{"formula": "WC-type CrC", "sg": "P-6m2", "xc": "DFT-PBE", "D(E) averaged from about 0.2 eV below to about 0.2 eV above E_F [states/eV per atom]": 0.335, "Fermi-surface average of v_F [10⁵ m/s]": 3.610}
{"formula": "TaReS2Te2", "sg": "P3m1", "xc": "optB88-vdW", "D(E) averaged from about 0.2 eV below to about 0.2 eV above E_F [states/eV per atom]": 0.875}
{"formula": "B2 ruthenium aluminide", "case": "+2.4% strain along the [110] axis, no transverse cell relaxation", "xc": "WC+SOC", "D(E) averaged from about 0.2 eV below to about 0.2 eV above E_F [states/eV per atom]": 0.822, "Fermi-surface average of v_F [10⁵ m/s]": 5.283}
{"formula": "Ga5N4As", "sg": "I-4m2", "xc": "AM05", "D(E) averaged from about 0.2 eV below to about 0.2 eV above E_F [states/eV per atom]": 0.088}
{"formula": "TaNb2P3", "sg": "Immm", "xc": "DFT-PBEsol", "D(E) averaged from about 0.2 eV below to about 0.2 eV above E_F [states/eV per atom]": 0.661}
{"formula": "CoIr2Si6", "sg": "P-3m1", "xc": "DFT (r2SCAN)", "D(E) averaged from about 0.2 eV below to about 0.2 eV above E_F [states/eV per atom]": 0.312}
{"formula": "KSnPBr2", "sg": "P-6m2", "xc": "PW91", "remark": "doubtful", "D(E) averaged from about 0.2 eV below to about 0.2 eV above E_F [states/eV per atom]": 0.917}
{"formula": "Pt2PdNiSi4", "sg": "Pm", "xc": "DFT (r2SCAN)", "D(E) averaged from about 0.2 eV below to about 0.2 eV above E_F [states/eV per atom]": 0.270}
{"formula": "Al3B5C", "sg": "Amm2", "xc": "revPBE", "D(E) averaged from about 0.2 eV below to about 0.2 eV above E_F [states/eV per atom]": 0.173}
{"formula": "layered perovskite Sr2MoO4", "sg": "I4/mmm", "xc": "DFT (r2SCAN)", "D(E) averaged from about 0.2 eV below to about 0.2 eV above E_F [states/eV per atom]": 0.331}
{"formula": "CoTi", "sg": "Pm-3m", "case": "with the lattice vectors of CoAl", "xc": "DFT (r2SCAN)", "D(E) averaged from about 0.2 eV below to about 0.2 eV above E_F [states/eV per atom]": 0.617, "DOS spin polarization near E_F [%]": 65.79, "maximum site-projected spin moment [μ_B]": 1.094}
{"formula": "HfTi4N5", "sg": "Immm", "xc": "DFT (r2SCAN)", "D(E) averaged from about 0.2 eV below to about 0.2 eV above E_F [states/eV per atom]": 0.404}